* ordered W0.5Mo0.5N (#156), -2% (0001) biaxial strain: PET-OMat-S (machine-learned potential) volume 9.9 Å³/atom
* NbV2O6 (#164): DFT-PBE spin polarisation near the Fermi level 100 %
* ordered Al1.5Ga0.5S3 (#146), [0001] axis strained by +2.25%, remaining dimensions unchanged: HSE06@PBE calculated smallest direct gap 2.738 eV
* Ni3Fe (I4/mmm): DFT-PBE (remark: doubtful: it includes the strain energy of another functional's geometry) energy relative to the P2/m structure -39.68 meV/atom